Computed values

At the DFT-r2SCAN level, monoclinic NiTi<sub>4</sub>S<sub>8</sub> (C2/m, no. 12) shows a r.m.s. amplitude of vibration of sulfur parallel to the a axis at 298 K of 0.081 Å, an rms displacement of S along the b axis at 298 K of 0.078 Å and a u<sub>rms</sub> of S along c at 298 K of 0.079 Å.
According to r2SCAN+rVV10, monoclinic IrSb<sub>3</sub>S<sub>6</sub> (P2<sub>1</sub>/m, no. 11) has a vibrational free energy at 50 K of 36 meV atom⁻¹, a vibrational free energy at 100 K of 32 meV atom⁻¹, a vibrational free energy at 200 K of 13 meV atom⁻¹, a vibrational free energy at 298 K of -15 meV atom⁻¹, a vibrational free energy at 600 K of -145 meV atom⁻¹ and a vibrational free energy at 1000 K of -375 meV atom⁻¹.
According to DFT-r2SCAN, monoclinic Sr<sub>3</sub>SeO<sub>6</sub> (P2<sub>1</sub>/c, no. 14) has an average on-site force constant of Sr of 128 N/m, an average on-site force constant of Se of 637 N/m and an average on-site force constant of O of 196 N/m.
According to DFT-r2SCAN, CaNbSbO6 (P-31c) has a one-dimensional rms displacement of Ca atoms at 0 K of 0.050 Å, a one-dimensional rms displacement of Nb atoms at 0 K of 0.037 Å, a one-dimensional rms displacement of Sb atoms at 0 K of 0.032 Å and a one-dimensional rms displacement of O atoms at 0 K of 0.056 Å.